Relaxed structures from a DFT study of these cases:
- an N vacancy with added 2 H near the interface of Al2O3 on GaN(0001)
- an N vacancy near the interface of Al2O3 on GaN(0001)

They can include metastable forms and reference structures, such as a clean host or a free molecule. Learned potentials proposed many of the starting structures, and made any amorphous part.

A periodic cell (Al52Ga75H6N74O79, charge -1), relaxed in r2SCAN:
286
Lattice="11.4785 0 0 -0.4415 11.47 0 -0.3313 -0.3754 23.6772" pbc="T T T"
N 8.678 2.593 0.13
N 2.53 3.998 0.066
N 11.02 4.784 0.117
N 4.721 6.243 0.14
N 0.838 10.148 0.068
N 6.556 0.155 0.24
N 0.318 1.713 0.2
N 7.014 8.451 0.214
N 3.931 9.377 0.201
N 1.703 7.085 0.26
N 10.145 7.949 0.293
N 9.146 10.938 0.302
Ga 5.178 1.482 0.664
Ga 2.155 2.2 0.694
Ga 7.233 3.958 0.746
Ga 4.309 4.457 0.723
Ga 8.288 0.81 0.846
Ga 10.451 3.045 0.77
Ga 1.271 5.252 0.793
Ga 9.749 6.108 0.752
Ga 6.563 6.534 0.81
Ga 3.516 7.569 0.792
Ga 5.724 9.779 0.821
Ga 2.588 10.649 0.765
Ga 10.965 11.363 0.805
Ga 0.419 8.422 0.858
Ga 8.699 9.103 0.89
N 5.193 1.449 2.667
N 2.118 2.209 2.673
N 10.504 2.986 2.726
N 4.312 4.491 2.709
N 1.239 5.275 2.742
N 9.617 6.036 2.7
N 3.452 7.568 2.748
N 2.56 10.632 2.728
N 8.297 0.71 2.78
N 7.397 3.722 2.756
N 6.524 6.803 2.802
N 0.38 8.348 2.789
N 8.74 9.105 2.819
N 5.666 9.863 2.766
N 10.965 11.389 2.751
Ga 3.445 0.948 3.343
Ga 6.518 0.193 3.36
Ga 0.36 1.714 3.356
Ga 8.732 2.493 3.386
Ga 5.637 3.218 3.35
Ga 2.558 3.983 3.355
Ga 10.947 4.764 3.368
Ga 7.842 5.509 3.358
Ga 4.765 6.274 3.367
Ga 1.695 7.053 3.391
Ga 10.073 7.821 3.381
Ga 6.968 8.575 3.406
Ga 3.891 9.358 3.366
Ga 0.812 10.132 3.411
Ga 9.186 10.899 3.393
N 6.528 0.187 5.319
N 3.434 0.942 5.308
N 0.357 1.701 5.319
N 8.755 2.47 5.347
N 5.644 3.227 5.315
N 2.546 3.986 5.32
N 10.95 4.758 5.33
N 7.869 5.523 5.322
N 4.761 6.289 5.328
N 1.676 7.046 5.344
N 10.075 7.809 5.336
N 3.879 9.359 5.325
N 9.195 10.888 5.348
N 6.98 8.598 5.36
N 0.794 10.114 5.356
Ga 7.416 3.743 5.947
Ga 4.319 4.502 5.934
Ga 6.541 6.799 5.941
Ga -0.08 -0.076 5.99
Ga 8.297 0.683 5.965
Ga 5.196 1.448 5.953
Ga 2.113 2.205 5.972
Ga 10.52 2.971 5.977
Ga 1.233 5.265 5.98
Ga 9.622 6.029 5.967
Ga 3.443 7.571 5.954
Ga 0.356 8.325 5.981
Ga 8.758 9.097 5.97
Ga 5.646 9.875 5.958
Ga 2.559 10.632 5.972
N -0.066 -0.093 7.949
N 8.301 0.668 7.921
N 5.185 1.448 7.902
N 2.106 2.2 7.935
N 10.53 2.955 7.942
N 7.423 3.74 7.904
N 4.321 4.511 7.878
N 9.619 6.022 7.919
N 6.551 6.814 7.893
N 3.435 7.575 7.904
N 0.357 8.313 7.938
N 8.777 9.091 7.924
N 5.641 9.883 7.909
N 2.544 10.629 7.924
N 1.226 5.26 7.957
Ga 8.747 2.453 8.536
Ga 5.644 3.233 8.502
Ga 2.579 3.978 8.54
Ga 4.779 6.302 8.485
Ga 6.988 8.616 8.51
Ga 3.874 9.363 8.539
Ga 6.52 0.202 8.56
Ga 3.432 0.931 8.582
Ga 0.359 1.67 8.626
Ga 10.915 4.75 8.579
Ga 7.851 5.529 8.553
Ga 1.687 7.057 8.571
Ga 10.076 7.789 8.583
Ga 0.799 10.084 8.605
Ga 9.203 10.88 8.576
N 5.641 3.251 10.43
N 4.791 6.321 10.408
N 6.998 8.665 10.444
N 6.495 0.248 10.51
N 3.408 0.923 10.537
N 8.75 2.452 10.476
N 2.611 3.973 10.501
N 7.824 5.532 10.517
N 10.079 7.752 10.537
N 3.864 9.371 10.479
N 9.226 10.885 10.523
N 0.356 1.634 10.623
N 10.886 4.744 10.555
N 1.707 7.029 10.555
N 0.81 10.017 10.569
Ga 7.401 3.718 11.045
Ga 1.236 5.216 10.997
Ga 10.485 2.926 11.137
Ga 4.388 4.558 11.063
Ga 6.52 6.868 11.067
Ga 3.499 7.584 11.087
Ga 8.781 9.108 11.087
Ga 5.641 9.919 11.066
Ga 8.291 0.669 11.174
Ga 5.153 1.52 11.171
Ga 2.133 2.211 11.2
Ga 0.349 8.236 11.246
Ga 2.547 10.607 11.197
Ga 9.543 6.02 11.273
Ga -0.502 11.269 11.291
H 8.333 0.62 12.708
O 1.131 5.028 12.828
O 6.591 7.384 12.83
O 4.786 1.944 12.944
O 7.324 3.359 12.867
O 4.794 4.784 12.901
O 3.885 7.497 12.889
O 9.081 8.96 12.914
O 5.337 9.989 12.88
O 1.846 2.45 13.038
O 10.408 2.997 13.073
O 9.04 6.128 13.129
O -0.242 10.706 13.084
O 2.563 10.817 13.076
O 0.237 7.85 13.153
Al 5.613 3.311 13.738
Al 8.149 7.67 13.661
Al 0.524 3.591 13.782
Al 5.3 8.374 13.811
Al 8.736 2.889 13.873
Al 4.036 6.053 13.922
Al 0.855 6.378 13.928
Al 4.162 10.885 13.944
Al 10.576 9.196 14.064
Al 1.143 11.138 14.29
Al 2.864 2.396 14.516
O 8.663 1.323 14.748
O -0.272 5.22 14.803
O 2.434 6.2 14.764
O 6.972 8.616 14.849
Al 9.347 5.728 14.912
O 5.552 0.459 15.002
O 4.122 3.623 14.97
O 4.254 9.412 14.977
O 5.093 6.853 15.057
O 9.665 7.628 15.084
O 3.063 0.723 15.18
O 0.429 0.783 15.163
O 6.651 2.959 15.219
O 8.974 4.01 15.162
O 0.721 9.628 15.216
O 9.447 10.244 15.201
Al 10.156 0.496 15.362
O 1.372 3.144 15.35
Al 7.036 1.161 15.598
O 7.529 5.933 15.645
Al 7.971 9.632 15.938
Al 6.509 7.313 16.134
Al 7.456 4.209 16.279
Al 4.518 0.825 16.489
Al 2.424 6.494 16.517
Al 0.629 1.979 16.624
Al -0.134 5.049 16.605
O 7.27 11.084 16.561
Al 4.342 3.96 16.712
Al 4.075 9.149 16.672
O 10.338 1.437 16.832
O 2.578 8.223 16.836
O 9.746 5.813 16.892
O 0.746 6.49 16.901
Al 0.982 9.127 16.883
Al 9.649 7.612 17.01
O 7.988 8.26 17.067
O 6.156 1.417 17.213
O 3.792 2.35 17.205
O 5.921 4.494 17.351
O 3.233 5.208 17.402
O 5.329 8.043 17.352
O 10.764 8.943 17.404
O -0.005 3.551 17.499
O 3.985 10.75 17.451
O 8.523 3.806 17.745
Al 9.568 2.444 18.024
Al 7.152 0.339 18.094
O 1.522 1.403 18.1
O 1.542 9.871 18.468
Al 9.088 5.378 18.609
O 8.503 1.176 18.753
Al 3.253 2.299 18.895
O 9.734 7.205 18.913
Al 5.061 7.676 19.081
Al 10.275 9.333 19.096
Al 1.53 -0.007 19.205
Al 5.86 4.59 19.199
O 2.121 3.681 19.331
O 5.914 10.759 19.262
O -0.64 11.051 19.291
Al 0.303 3.488 19.395
O 10.695 4.967 19.43
Al 2.945 5.312 19.402
O 4.658 5.998 19.404
O 3.726 8.822 19.39
O 8.677 10.111 19.406
Al 4.092 10.654 19.364
O 10.564 2.207 19.506
O 7.524 5.303 19.538
O 1.693 6.644 19.467
O 3.381 0.595 19.565
O 4.762 3.195 19.565
Al 9.851 0.515 19.719
Al 1.929 8.458 19.658
Al -0.182 6.668 19.792
O 6.495 8.057 19.941
Al 7.108 9.648 19.93
O 0.093 8.496 20.043
O 1.562 -0.216 21.137
O 6.691 1.92 21.311
O 0.538 3.66 21.302
O 5.877 4.569 21.316
O 3.146 5.111 21.295
O 3.959 10.64 21.317
O 9.295 0.664 21.442
Al 7.628 5.334 21.355
O 3.396 2.277 21.536
Al 5.236 2.849 21.488
O 8.892 3.929 21.532
O 8.267 7.069 21.509
O 2.011 8.717 21.47
O 10.882 6.335 21.556
Al 3.161 0.473 21.683
O 4.763 7.689 21.701
O 7.246 9.698 21.692
O 10.106 9.371 21.769
Al 0.49 9.68 21.805
Al 8.273 2.183 21.913
Al 2.256 3.663 21.854
Al 10.589 4.549 21.912
Al 6.666 7.926 21.936
Al 4.654 5.884 21.951
Al 3.654 9.023 22.02
Al 9.778 7.605 22.137
Al 8.746 10.496 22.159
H 6.44 6.262 22.364
H 6.263 -0.239 22.895
H -0.039 1.316 22.855
H 1.355 6.733 22.916
H 8.381 5.503 23.255
N 5.24 2.842 23.621
N 3.098 0.521 23.656

A periodic cell (Al52Ga75H6N74O79, charge -1), relaxed in r2SCAN:
286
Lattice="11.4785 0 0 -0.4415 11.47 0 -0.3313 -0.3754 23.6772" pbc="T T T"
N 0.8 10.086 0.027
N 8.758 2.421 0.097
N 2.529 4.021 0.09
N 6.536 0.175 0.24
N 0.346 1.684 0.198
N 10.933 4.767 0.22
N 4.863 6.257 0.187
N 6.968 8.578 0.168
N 3.909 9.36 0.196
N 1.714 7.05 0.263
N 10.064 7.877 0.307
N 9.167 10.894 0.281
Ga 7.335 3.694 0.587
Ga 5.147 1.476 0.664
Ga 2.163 2.205 0.697
Ga 2.543 10.622 0.738
Ga 8.306 0.72 0.849
Ga 10.474 2.995 0.789
Ga 4.325 4.484 0.752
Ga 1.209 5.237 0.823
Ga 9.427 6.074 0.805
Ga 3.537 7.549 0.815
Ga 0.359 8.353 0.826
Ga 5.673 9.827 0.837
Ga 10.976 11.334 0.791
Ga 6.761 6.727 0.868
Ga 8.696 9.101 0.891
N 7.405 3.75 2.626
N 5.189 1.455 2.661
N 2.118 2.209 2.674
N 10.507 2.968 2.742
N 4.313 4.503 2.719
N 2.547 10.63 2.709
N 10.962 11.379 2.74
N 8.291 0.699 2.78
N 1.242 5.268 2.766
N 9.633 6.031 2.804
N 6.52 6.824 2.831
N 3.445 7.567 2.757
N 0.367 8.338 2.771
N 8.728 9.105 2.822
N 5.65 9.871 2.776
Ga 3.438 0.944 3.337
Ga 5.653 3.232 3.313
Ga 6.51 0.199 3.365
Ga 0.361 1.7 3.36
Ga 8.726 2.499 3.357
Ga 2.559 3.982 3.362
Ga 10.948 4.758 3.383
Ga 7.852 5.519 3.358
Ga 4.765 6.285 3.375
Ga 1.681 7.051 3.392
Ga 10.069 7.815 3.395
Ga 6.962 8.596 3.433
Ga 3.874 9.361 3.369
Ga 0.803 10.117 3.399
Ga 9.187 10.895 3.399
N 6.523 0.191 5.319
N 3.432 0.942 5.302
N 0.356 1.696 5.322
N 8.742 2.478 5.322
N 5.654 3.232 5.285
N 2.55 3.985 5.326
N 7.855 5.517 5.325
N 4.758 6.294 5.333
N 1.671 7.048 5.347
N 3.872 9.361 5.326
N 0.792 10.111 5.347
N 10.954 4.75 5.35
N 10.071 7.82 5.354
N 6.976 8.606 5.376
N 9.193 10.892 5.351
Ga 5.194 1.458 5.941
Ga 4.324 4.502 5.926
Ga 6.537 6.801 5.945
Ga -0.079 -0.079 5.991
Ga 8.294 0.691 5.957
Ga 2.111 2.205 5.972
Ga 10.514 2.967 5.973
Ga 7.413 3.744 5.953
Ga 1.233 5.264 5.984
Ga 9.619 6.028 5.958
Ga 3.436 7.573 5.956
Ga 0.353 8.326 5.987
Ga 8.756 9.103 5.982
Ga 5.638 9.881 5.963
Ga 2.552 10.635 5.97
N -0.067 -0.092 7.949
N 8.299 0.675 7.914
N 5.182 1.457 7.892
N 2.103 2.203 7.935
N 10.525 2.954 7.94
N 7.42 3.742 7.907
N 4.322 4.513 7.874
N 9.615 6.025 7.916
N 6.548 6.819 7.897
N 3.433 7.579 7.907
N 0.356 8.316 7.943
N 8.774 9.098 7.933
N 5.636 9.89 7.911
N 2.539 10.634 7.922
N 1.226 5.263 7.961
Ga 8.745 2.456 8.54
Ga 5.641 3.237 8.505
Ga 2.579 3.982 8.539
Ga 4.777 6.304 8.485
Ga 6.983 8.622 8.511
Ga 3.87 9.369 8.538
Ga 6.518 0.21 8.553
Ga 3.431 0.936 8.578
Ga 0.356 1.673 8.624
Ga 10.912 4.752 8.573
Ga 7.85 5.534 8.553
Ga 1.684 7.059 8.574
Ga 10.074 7.791 8.582
Ga 0.797 10.087 8.608
Ga 9.201 10.887 8.576
N 5.637 3.257 10.433
N 4.788 6.325 10.409
N 6.993 8.674 10.445
N 6.495 0.258 10.5
N 3.408 0.929 10.533
N 8.749 2.457 10.479
N 2.609 3.979 10.5
N 7.821 5.539 10.518
N 10.077 7.757 10.536
N 3.861 9.38 10.477
N 9.223 10.893 10.523
N 0.354 1.638 10.622
N 10.883 4.748 10.551
N 1.705 7.033 10.558
N 0.808 10.022 10.572
Ga 7.4 3.724 11.044
Ga 1.232 5.219 10.998
Ga 10.485 2.932 11.139
Ga 4.384 4.563 11.066
Ga 6.518 6.876 11.066
Ga 3.496 7.593 11.08
Ga 8.779 9.115 11.084
Ga 5.638 9.932 11.061
Ga 8.287 0.674 11.176
Ga 5.153 1.524 11.167
Ga 2.131 2.216 11.195
Ga 0.346 8.24 11.249
Ga 2.545 10.614 11.197
Ga 9.543 6.025 11.27
Ga -0.504 11.273 11.292
H 8.316 0.616 12.709
O 1.118 5.031 12.829
O 6.587 7.399 12.829
O 4.794 1.931 12.948
O 7.323 3.366 12.865
O 4.783 4.783 12.91
O 3.888 7.521 12.881
O 9.08 8.969 12.91
O 5.332 10.022 12.873
O 1.852 2.457 13.032
O 10.412 3.004 13.075
O 9.04 6.139 13.127
O -0.245 10.705 13.084
O 2.557 10.836 13.074
O 0.235 7.851 13.155
Al 5.615 3.309 13.742
Al 8.146 7.682 13.657
Al 0.529 3.593 13.789
Al 5.297 8.409 13.802
Al 8.739 2.906 13.874
Al 4.044 6.08 13.907
Al 0.854 6.379 13.934
Al 4.16 10.933 13.942
Al 10.574 9.198 14.063
Al 1.142 11.13 14.289
Al 2.87 2.394 14.507
O 8.675 1.337 14.743
O 2.446 6.199 14.75
O -0.268 5.227 14.821
O 6.97 8.643 14.841
Al 9.357 5.744 14.906
O 5.567 0.477 15.014
O 4.14 3.593 14.987
O 4.249 9.445 14.963
O 5.091 6.877 15.05
O 9.659 7.639 15.079
O 3.087 0.73 15.184
O 0.443 0.785 15.155
O 6.668 2.981 15.216
O 8.98 4.031 15.159
O 0.721 9.621 15.217
O 9.448 10.252 15.201
O 1.39 3.139 15.347
Al 10.168 0.505 15.353
Al 7.05 1.184 15.596
O 7.53 5.951 15.643
Al 7.964 9.66 15.937
Al 6.51 7.335 16.116
Al 7.469 4.226 16.279
Al 4.528 0.85 16.5
Al 2.437 6.498 16.5
Al 0.648 1.976 16.628
Al -0.138 5.074 16.635
O 7.277 11.114 16.569
Al 4.353 3.963 16.721
Al 4.074 9.18 16.654
O 10.352 1.431 16.827
O 2.602 8.224 16.827
O 9.742 5.846 16.908
O 0.754 6.526 16.869
Al 0.983 9.095 16.878
Al 9.631 7.632 17
O 7.976 8.279 17.058
O 6.17 1.46 17.208
O 3.82 2.367 17.265
O 5.334 8.078 17.328
O 5.929 4.522 17.363
O 3.221 5.202 17.395
O 10.769 8.926 17.411
O 0.002 3.547 17.486
O 3.989 10.771 17.457
O 8.546 3.816 17.729
Al 9.616 2.468 18.017
Al 7.171 0.398 18.093
O 1.553 1.371 18.084
O 1.563 9.855 18.452
Al 9.09 5.374 18.618
O 8.525 1.219 18.761
Al 3.259 2.312 18.945
O 9.702 7.252 18.96
Al 5.06 7.701 19.041
Al 10.251 9.292 19.106
Al 1.528 -0.032 19.194
Al 5.87 4.659 19.205
O 10.732 5.011 19.338
O 8.666 10.126 19.333
O 5.907 10.837 19.257
O -0.632 11.007 19.287
Al 0.291 3.521 19.436
O 2.114 3.685 19.355
Al 2.932 5.323 19.384
O 4.636 6.035 19.372
O 1.685 6.65 19.447
O 3.739 8.833 19.406
Al 4.096 10.669 19.367
O 10.641 2.171 19.473
O 3.39 0.605 19.604
O 4.777 3.277 19.645
O 7.564 5.229 19.602
Al 1.944 8.455 19.644
Al 9.882 0.505 19.678
Al -0.193 6.682 19.81
O 6.462 8.139 19.919
Al 7.101 9.715 19.875
O 0.119 8.513 20.055
O 1.567 -0.296 21.125
O 6.688 2.017 21.335
O 0.497 3.728 21.336
O 9.048 3.661 21.331
O 3.084 5.14 21.312
O 3.964 10.621 21.328
O 9.329 0.593 21.399
O 5.84 4.792 21.404
Al 7.722 5.07 21.444
O 3.363 2.294 21.542
Al 5.225 2.932 21.525
O 10.784 6.326 21.522
O 2.031 8.644 21.467
O 7.217 9.782 21.642
Al 3.145 0.461 21.67
O 7.916 6.949 21.675
O 4.81 7.647 21.742
O 10.002 9.212 21.726
Al 0.451 9.567 21.755
Al 8.327 2.089 21.864
Al 2.209 3.675 21.875
Al 6.59 8.097 21.904
Al 10.49 4.542 22.021
Al 4.535 5.889 21.999
Al 3.648 9.003 22.02
Al 8.769 10.448 22.139
Al 9.563 7.445 22.161
H 8.898 5.401 22.728
H 6.245 -0.233 22.896
H -0.023 1.296 22.854
H 1.369 6.691 22.919
H 7.367 4.243 22.983
N 3.084 0.506 23.648
N 5.218 2.849 23.63

A periodic cell (Al52Ga75H6N74O79, charge +3), relaxed in r2SCAN:
286
Lattice="11.4785 0 0 -0.4415 11.47 0 -0.3313 -0.3754 23.6772" pbc="T T T"
N 8.705 2.522 0.143
N 2.512 4.022 0.073
N 0.796 10.103 0.087
N 6.54 0.172 0.231
N 0.322 1.708 0.208
N 10.896 4.803 0.167
N 4.79 6.275 0.209
N 6.98 8.523 0.178
N 3.902 9.363 0.172
N 1.684 7.069 0.264
N 10.021 7.823 0.343
N 9.152 10.918 0.304
Ga 5.165 1.492 0.692
Ga 2.153 2.208 0.729
Ga 10.477 3.018 0.837
Ga 7.353 3.839 0.778
Ga 4.3 4.478 0.77
Ga 1.215 5.257 0.834
Ga 5.658 9.822 0.849
Ga 2.559 10.638 0.78
Ga 10.967 11.357 0.847
Ga 8.283 0.746 0.886
Ga 9.523 6.015 0.913
Ga 6.583 6.738 0.887
Ga 3.483 7.584 0.851
Ga 0.346 8.361 0.882
Ga 8.683 9.11 0.937
N 5.183 1.458 2.66
N 2.105 2.211 2.682
N 7.386 3.749 2.723
N 4.301 4.493 2.713
N 2.543 10.629 2.724
N 8.279 0.709 2.792
N 10.491 2.98 2.755
N 1.216 5.27 2.757
N 9.6 6.026 2.822
N 6.524 6.8 2.804
N 3.431 7.569 2.771
N 0.346 8.338 2.794
N 8.715 9.108 2.838
N 5.643 9.862 2.769
N 10.948 11.385 2.767
Ga 6.497 0.194 3.392
Ga 3.428 0.945 3.363
Ga 0.353 1.704 3.396
Ga 8.72 2.489 3.419
Ga 5.621 3.22 3.372
Ga 2.541 3.981 3.385
Ga 10.942 4.754 3.436
Ga 7.83 5.512 3.447
Ga 4.743 6.276 3.398
Ga 1.666 7.051 3.425
Ga 10.053 7.826 3.443
Ga 3.865 9.363 3.405
Ga 0.795 10.122 3.431
Ga 9.173 10.902 3.437
Ga 6.949 8.594 3.457
N 6.507 0.186 5.328
N 3.418 0.939 5.31
N 0.339 1.696 5.336
N 5.632 3.225 5.312
N 2.532 3.986 5.33
N 4.746 6.29 5.333
N 3.86 9.358 5.34
N 8.727 2.474 5.353
N 10.934 4.752 5.367
N 7.836 5.518 5.366
N 1.654 7.044 5.357
N 10.051 7.815 5.372
N 6.954 8.597 5.379
N 0.776 10.108 5.359
N 9.171 10.889 5.367
Ga 11.381 -0.084 6.012
Ga 8.273 0.683 5.993
Ga 5.176 1.447 5.972
Ga 2.098 2.201 5.991
Ga 10.499 2.963 6.005
Ga 7.391 3.735 5.992
Ga 4.305 4.499 5.953
Ga 1.219 5.263 6.009
Ga 9.604 6.028 6.001
Ga 6.513 6.804 5.984
Ga 3.42 7.571 5.975
Ga 0.339 8.325 6.013
Ga 8.733 9.101 6.009
Ga 5.621 9.879 5.992
Ga 2.535 10.631 5.992
N 8.275 0.668 7.937
N 5.164 1.446 7.91
N 2.087 2.193 7.943
N 7.395 3.733 7.929
N 4.306 4.507 7.887
N 9.594 6.019 7.938
N 6.524 6.818 7.916
N 3.413 7.573 7.913
N 8.748 9.095 7.947
N 5.618 9.888 7.931
N 2.519 10.623 7.931
N -0.09 -0.103 7.956
N 10.504 2.95 7.952
N 1.207 5.257 7.968
N 0.337 8.31 7.955
Ga 5.617 3.224 8.528
Ga 2.56 3.975 8.54
Ga 4.752 6.3 8.499
Ga 6.96 8.62 8.535
Ga 6.497 0.207 8.587
Ga 3.414 0.919 8.585
Ga 0.332 1.661 8.622
Ga 8.725 2.449 8.557
Ga 10.895 4.745 8.583
Ga 7.824 5.527 8.564
Ga 1.667 7.052 8.585
Ga 10.053 7.791 8.588
Ga 3.849 9.362 8.554
Ga 0.777 10.082 8.622
Ga 9.18 10.884 8.595
N 4.759 6.318 10.418
N 6.468 0.26 10.542
N 3.388 0.902 10.538
N 8.731 2.451 10.492
N 5.61 3.235 10.46
N 2.59 3.966 10.495
N 7.789 5.528 10.521
N 10.051 7.756 10.535
N 6.968 8.666 10.467
N 3.84 9.37 10.491
N 9.2 10.893 10.541
N 0.323 1.622 10.607
N 10.867 4.739 10.555
N 1.687 7.018 10.567
N 0.783 10.015 10.585
Ga 7.38 3.714 11.042
Ga 1.216 5.204 10.994
Ga 2.101 2.192 11.133
Ga 10.471 2.923 11.127
Ga 4.36 4.556 11.055
Ga 6.488 6.864 11.066
Ga 3.474 7.586 11.089
Ga 8.757 9.114 11.077
Ga 5.613 9.927 11.074
Ga 8.269 0.674 11.196
Ga 5.104 1.513 11.189
Ga 9.522 6.017 11.226
Ga 0.325 8.227 11.231
Ga 2.52 10.593 11.212
Ga -0.524 11.267 11.301
H 8.325 0.644 12.735
O 1.125 4.981 12.832
O 6.535 7.371 12.843
O 7.314 3.325 12.866
O 4.811 4.79 12.893
O 3.869 7.519 12.9
O 9.046 8.976 12.914
O 5.304 10.022 12.89
O 4.658 1.971 13.004
O 1.843 2.364 12.971
O 10.435 2.978 13.081
O 9.003 6.136 13.081
O 0.211 7.829 13.134
O -0.264 10.699 13.115
O 2.535 10.796 13.099
Al 8.106 7.675 13.612
Al 5.62 3.327 13.719
Al 0.6 3.494 13.732
Al 8.765 2.876 13.846
Al 5.265 8.413 13.788
Al 4.055 6.061 13.889
Al 0.872 6.365 13.887
Al 10.563 9.182 14.023
Al 4.132 10.916 13.972
Al 3.015 2.301 14.316
Al 1.133 11.052 14.319
O 2.451 6.178 14.731
O 8.709 1.344 14.789
O -0.268 5.313 14.845
Al 9.385 5.725 14.789
O 6.938 8.621 14.837
O 4.134 3.597 14.945
O 5.595 0.462 15.009
O 9.617 7.618 15.022
O 4.255 9.433 14.995
O 8.969 4.048 15.118
O 5.046 6.834 15.112
O 0.491 0.721 15.237
O 3.148 0.689 15.184
O 6.658 2.969 15.199
O 0.691 9.516 15.237
O 9.455 10.236 15.232
O 1.458 3.089 15.276
Al 10.208 0.492 15.374
Al 7.06 1.199 15.571
O 7.573 5.982 15.696
Al 7.929 9.67 15.878
Al 6.478 7.33 16.111
Al 7.456 4.238 16.191
Al 2.541 6.537 16.447
Al 4.544 0.853 16.483
Al 0.71 2.031 16.584
Al 4.277 3.96 16.645
Al -0.063 5.211 16.619
O 7.274 11.106 16.553
Al 4.119 9.201 16.682
O 10.393 1.493 16.836
O 0.817 6.726 16.811
Al 9.533 7.656 16.815
Al 0.95 8.816 16.841
O 2.693 8.223 16.9
O 9.819 5.917 17.021
O 7.95 8.332 17.069
O 6.183 1.467 17.214
O 3.842 2.373 17.279
O 5.876 4.516 17.25
O 3.192 5.208 17.414
O 5.368 8.091 17.384
O 0.154 3.677 17.463
O 10.704 8.792 17.457
O 4.032 10.783 17.507
O 8.514 3.805 17.678
Al 7.137 0.33 18.041
Al 9.509 2.424 17.978
O 1.555 1.463 18.151
O 1.477 9.799 18.463
Al 9.083 5.29 18.567
O 8.446 1.193 18.8
Al 3.206 2.283 18.906
Al 5.827 4.621 19.01
Al 10.377 9.476 19.038
Al 5.095 7.694 19.084
Al 1.583 -0.021 19.177
O 9.36 7.075 19.194
Al 0.322 3.517 19.33
O 5.941 10.826 19.312
O -0.606 11.152 19.268
O 2.164 3.691 19.41
O 10.714 5.016 19.397
Al 2.941 5.335 19.379
O 4.676 6.006 19.389
O 8.742 10.13 19.412
Al 4.107 10.659 19.39
O 10.511 2.289 19.467
O 7.479 5.171 19.516
O 1.664 6.625 19.503
O 3.755 8.818 19.478
O 3.388 0.596 19.607
H 8.531 7.404 19.579
Al 1.914 8.447 19.64
Al 9.871 0.573 19.704
O 4.897 3.262 19.714
Al -0.182 6.643 19.908
O 6.583 8.073 19.935
Al 7.151 9.702 19.891
O 0.012 8.438 20.001
H 6.814 1.842 20.331
O 1.566 -0.273 21.147
O 6.769 2.085 21.27
O 0.508 3.673 21.306
O 3.136 5.119 21.321
Al 7.618 5.171 21.272
O 3.976 10.639 21.342
O 9.32 0.67 21.438
O 1.985 8.666 21.456
O 3.412 2.3 21.57
Al 5.161 3.037 21.591
O 8.902 3.924 21.589
O 10.773 6.309 21.605
Al 3.151 0.468 21.708
O 5.92 4.807 21.65
O 4.849 7.652 21.725
O 7.277 9.737 21.66
O 8.02 6.84 21.769
O 10.058 9.257 21.8
Al 2.222 3.661 21.858
Al 6.634 8.065 21.947
Al 0.481 9.638 21.859
Al 8.439 2.177 21.99
Al 10.603 4.537 21.989
Al 4.528 5.916 22.043
Al 3.639 9.004 21.994
Al 9.641 7.524 22.216
Al 8.792 10.482 22.174
H 6.235 -0.262 22.889
H -0.024 1.31 22.865
H 1.351 6.729 22.922
N 5.304 2.898 23.614
N 3.093 0.528 23.664
